First-principles data

* HfZr4N6 [Cmcm], dilute solid solution of chlorine: r²SCAN heat of solution of chlorine on the nitrogen sublattice -0.15 eV, E_sol(Cl_N) at the solubility limit 2.32 eV, misfit volume of substitutional chlorine on the nitrogen sublattice 11.7 Å^3